Computed values

surface reaction SiH2I2* → SiH2I* + I* over Si-terminated CoSi2(111) with a preadsorbed cyclopentadienyl density of 4.0 per nm², 1.49 nm² cell by optB88-vdW//rev-vdW-DF2 (remark: the same calculation in rev-vdW-DF2 missed its lab check on clean surfaces' barriers; the layer rearranges into a higher form than its reference, and a lower one may exist; the layer has a lower arrangement that the search missed; a lower path may have been missed; no saddle, and the path may rise further) -> maximum of the proposed path's energy profile (separately adsorbed products set to zero) 1.58 eV
the reaction SiH4* → SiH3* + H* on Si-terminated NbSi2(10-12) precovered with 7.8 CH3O per nm², 1.53 nm² cell by rev-vdW-DF2 (remark: this method missed its lab check on clean surfaces' barriers; the surface itself rearranges; the layer rearranges into a higher form than its reference, and a lower one may exist; no saddle was found on the path) -> maximum of the proposed path's energy profile (separately adsorbed products set to zero) 0.43 eV, E_max of the proposed path vs. gas-phase reactant 0.36 eV
surface reaction Al(CH3)3(a) → Al(CH3)2(a) + CH3(a) on Al-terminated Al3Ta(110) with Ta preadsorbed at 17.9 atoms nm⁻², 1.4 nm² cell by rev-vdW-DF2 (remark: this method missed its lab check on clean surfaces' barriers; no saddle, as the path falls straight to the products) -> maximum of the proposed path's energy profile (separately adsorbed products set to zero) 1.09 eV, E_max of the proposed path vs. gas-phase reactant -2.86 eV
dissociation of adsorbed O3 into adsorbed O2 and O on PF3-precovered Ru(0001) (2.9 PF3 per nm²), 1.02 nm² cell by r²SCAN+rVV10//rev-vdW-DF2 (remark: the same calculation in rev-vdW-DF2 missed its lab check on clean surfaces' barriers; an adsorbed state may be short-lived; no saddle was found on the path) -> maximum of the proposed path's energy profile (separately adsorbed products set to zero) 7.00 eV